Calculated properties

4H-SiC [P63mc, hexagonal], point defect Mo_C, 4H polytype, hexagonal (h) C site, charge +2, Mo relaxed off the site, like an interstitial beside a vacancy; r2SCAN; distance r(Mo–C) to the 3rd–4th nearest C (counting atoms neighbouring Mo or its initial position): 2.40 Å; radial force constant for the 3rd to 4th shortest Mo–C contacts (counting C atoms neighbouring Mo or its unrelaxed site): 3.9 eV/Å²; interatomic distance between Mo and the 4th through 5th closest of the silicon atoms adjacent to it or to its unrelaxed position: 2.46 Å; Mo–Si stretching force constant for the 4th to 5th nearest Si among the neighbors of Mo and of its initial site: 7.9 eV/Å²; d(Mo–Si) for the 6th closest Si atom among the neighbours of Mo and of its initial site: 3.34 Å; Mo–Si stretching force constant for the 6th nearest Si among the neighbors of Mo and of its initial site: -2.6 eV/Å²